crystal & system & theory & remark & result \\
\hline
clean W(110) surface & inhibitor layer of methoxytrimethylsilane (bound by SiMe3(OMe) → SiC4H11O* + ½ H2), slab cell with a surface area of 1.48 nm² & r2SCAN+rVV10 & this method missed its lab check on layers' densities and losses; a molecule has in effect broken & saturation coverage, until sites run out or further molecules gain over 0.9 eV less than the first 2.7 molecules per nm² \\
bare Cu(110) & inhibitor layer of butanethiol (bound by BuSH → C4H9S* + ½ H2), 1.08 nm² cell & r2SCAN+rVV10 & this method missed its lab check on layers' densities and losses & saturation coverage, until sites run out or further molecules gain over 1.4 eV less than the first 5.6 molecules per nm² \\